Calculated properties

Compound, Symmetry, System, Theory, Remark, Result
monoclinic yttrium sesquioxide(20-1), -, -, r2SCAN, with the H2O split, adsorption energy (E_ads) of H2O -1.00 eV
Ni-Ir-Ga compound Ni2IrGa3, #164, "(10-10) surface, without spin polarization", r2SCAN, -, E_vac − EF 4.53 eV